Simulation summary

An O atom (bonded to 2 Ga and 1 Zn; 2.73 Å from the defect) at an O vacancy holding one H (charge +1; as H on metal; the missing O was bonded to 2 Ga and 2 Zn; nearest metals Ga at 1.8 Å, Ga at 2.3 Å, Zn at 2.3 Å, Zn at 2.5 Å and Zn at 3.2 Å) in amorphous In-Ga-Zn oxide (In:Ga:Zn = 1:3:6) was studied in r2SCAN meta-GGA (remark: not checked against measurements; a learned potential made the glass; without the cell's charged background, about 0.2 eV higher per unit of positive charge; with the core hole its sign may differ), where its initial-state O 1s binding-energy shift (relative to its element's mean in the defect-free film) equals 0.26 eV and its initial-state O 1s binding-energy shift (relative to the same atom without the defect) equals 0.29 eV.